Computed values

Na2Np2HfS6 (C2/m); r2SCAN; electron density of states mass 0.71 m_e; effective density of conduction states at 300 K 1.5e+19 per cm³; distance to the next conduction band of its spin 0.22 eV; distance to the conduction bottom of the other spin 0.33 eV; hole mass 1.1 m_e; hole density of states mass 1.6 m_e
Cl6CuNaRb2 (#225); r2SCAN+rVV10; electron density of states mass 1.5 m_e; effective density of conduction states at 300 K 4.4e+19 per cm³; distance to the next conduction band of its spin 0.26 eV; hole mass 2.1 m_e; hole density of states mass 3.9 m_e; effective density of valence states at 300 K 1.9e+20 per cm³
CdV2O4 (I41/a); r2SCAN+U; electron density of states mass 19 m_e; effective density of conduction states at 300 K 2.1e+21 per cm³; distance to the next conduction band of its spin 0.04 eV; hole mass 8.8 m_e; hole density of states mass 13 m_e; effective density of valence states at 300 K 1.2e+21 per cm³
CoF6MgZn (#163); r2SCAN+U; electron density of states mass 27 m_e; effective density of conduction states at 300 K 3.4e+21 per cm³; distance to the next conduction band of its spin 0.00 eV; distance to the conduction bottom of the other spin 0.22 eV; hole density of states mass 41 m_e; effective density of valence states at 300 K 6.6e+21 per cm³
La3O10Re2 (#12); r2SCAN; electron density of states mass 3.9 m_e; effective density of conduction states at 300 K 2e+20 per cm³; distance to the next conduction band of its spin 0.18 eV; hole mass 12 m_e; hole density of states mass 9.6 m_e; effective density of valence states at 300 K 7.5e+20 per cm³
GeNa5P3 (#14); r2SCAN; electron density of states mass 3.1 m_e; effective density of conduction states at 300 K 1.4e+20 per cm³; distance to the next conduction band 0.00 eV; hole mass 2.2 m_e; hole density of states mass 3.7 m_e; effective density of valence states at 300 K 1.8e+20 per cm³
IO4PbTc (#12); r2SCAN+rVV10; electron density of states mass 5.4 m_e; effective density of conduction states at 300 K 3.2e+20 per cm³; distance to the next conduction band 0.07 eV; hole mass 1.0 m_e; hole density of states mass 5.0 m_e; effective density of valence states at 300 K 2.8e+20 per cm³
CsKS3 (Cmc21); r2SCAN+rVV10; electron density of states mass 1.0 m_e; effective density of conduction states at 300 K 2.7e+19 per cm³; distance to the next conduction band 0.89 eV; hole mass 5.1 m_e; hole density of states mass 6.8 m_e; effective density of valence states at 300 K 4.5e+20 per cm³
Rb2Li2PuO6 (R-3m); r2SCAN; electron density of states mass 24 m_e; effective density of conduction states at 300 K 2.9e+21 per cm³; distance to the next conduction band of its spin 1.05 eV; distance to the conduction bottom of the other spin 0.12 eV; hole mass 5.8 m_e; hole density of states mass 8.4 m_e
GdO6PtSb (#149); r2SCAN; electron density of states mass 2.9 m_e; effective density of conduction states at 300 K 1.2e+20 per cm³; distance to the next conduction band of its spin 0.24 eV; distance to the conduction bottom of the other spin 0.07 eV; hole mass 2.9 m_e; hole density of states mass 6.3 m_e
PtSe (P42/mmc); r2SCAN; electron density of states mass 0.66 m_e; effective density of conduction states at 300 K 1.4e+19 per cm³; distance to the next conduction band 1.74 eV; hole mass 0.61 m_e; hole density of states mass 1.2 m_e; effective density of valence states at 300 K 3.5e+19 per cm³
BaS4Sm2 (#62); r2SCAN+rVV10; electron density of states mass 0.59 m_e; effective density of conduction states at 300 K 1.1e+19 per cm³; distance to the next conduction band 0.25 eV; hole mass 1.1 m_e; hole density of states mass 1.4 m_e; effective density of valence states at 300 K 4.1e+19 per cm³
Ga2NbPt2Ta (#6); r2SCAN; electron density of states mass 0.32 m_e; effective density of conduction states at 300 K 4.5e+18 per cm³; distance to the next conduction band 0.06 eV; hole mass 0.38 m_e; hole density of states mass 2.1 m_e; effective density of valence states at 300 K 7.4e+19 per cm³
ordered K0.75Na0.25Br (#65); r2SCAN+rVV10; electron density of states mass 0.37 m_e; effective density of conduction states at 300 K 5.7e+18 per cm³; distance to the next conduction band 1.34 eV; hole mass 3.0 m_e; hole density of states mass 5.0 m_e; effective density of valence states at 300 K 2.8e+20 per cm³
CdCsNdTe3 (#63); r2SCAN+rVV10; electron density of states mass 0.82 m_e; effective density of conduction states at 300 K 1.9e+19 per cm³; distance to the next conduction band 0.14 eV; hole mass 0.51 m_e; hole density of states mass 0.78 m_e; effective density of valence states at 300 K 1.7e+19 per cm³
UP2O6F2 (P-3m1); r2SCAN+rVV10; electron density of states mass 15 m_e; effective density of conduction states at 300 K 1.4e+21 per cm³; distance to the next conduction band of its spin 0.05 eV; hole mass 22 m_e; hole density of states mass 18 m_e; effective density of valence states at 300 K 1.9e+21 per cm³
BaMnUO6 (P312); r2SCAN+U; electron density of states mass 9.9 m_e; effective density of conduction states at 300 K 7.8e+20 per cm³; distance to the next conduction band of its spin 0.00 eV; distance to the conduction bottom of the other spin 0.12 eV; hole mass 5.5 m_e; hole density of states mass 9.1 m_e
BaDyLiTe3 (#63); r2SCAN+rVV10; electron density of states mass 0.47 m_e; effective density of conduction states at 300 K 8e+18 per cm³; distance to the next conduction band 0.47 eV; hole mass 0.52 m_e; hole density of states mass 0.65 m_e; effective density of valence states at 300 K 1.3e+19 per cm³
Eu2I5Rb (#14); r2SCAN+rVV10; electron density of states mass 0.85 m_e; effective density of conduction states at 300 K 2e+19 per cm³; distance to the next conduction band of its spin 0.03 eV; distance to the conduction bottom of the other spin 0.43 eV; hole density of states mass 36 m_e; effective density of valence states at 300 K 5.4e+21 per cm³
Ac2Cl2Sn (#164); r2SCAN+rVV10; electron density of states mass 1.0 m_e; effective density of conduction states at 300 K 2.5e+19 per cm³; distance to the next conduction band 1.63 eV; hole mass 1.1 m_e; hole density of states mass 3.8 m_e; effective density of valence states at 300 K 1.9e+20 per cm³
Cr3Li2O14P4 (#2); r2SCAN+U; electron density of states mass 9.1 m_e; effective density of conduction states at 300 K 6.9e+20 per cm³; distance to the next conduction band of its spin 0.00 eV; hole density of states mass 21 m_e; effective density of valence states at 300 K 2.4e+21 per cm³; distance to the next valence band of its spin 0.00 eV
usovite-type Ba2CaCoF14V2; r2SCAN+U; electron density of states mass 30 m_e; effective density of conduction states at 300 K 4.2e+21 per cm³; distance to the next conduction band of its spin 0.01 eV; hole density of states mass 24 m_e; effective density of valence states at 300 K 2.9e+21 per cm³; distance to the next valence band of its spin 0.00 eV
RbPaNpO6 (Imma); r2SCAN; electron density of states mass 9.1 m_e; effective density of conduction states at 300 K 6.8e+20 per cm³; distance to the next conduction band of its spin 0.00 eV; hole density of states mass 35 m_e; effective density of valence states at 300 K 5.3e+21 per cm³; distance to the next valence band of its spin 0.00 eV
K3LiO4Si (#14); r2SCAN; electron density of states mass 0.50 m_e; effective density of conduction states at 300 K 8.9e+18 per cm³; distance to the next conduction band 1.30 eV; hole mass 15 m_e; hole density of states mass 11 m_e; effective density of valence states at 300 K 9.5e+20 per cm³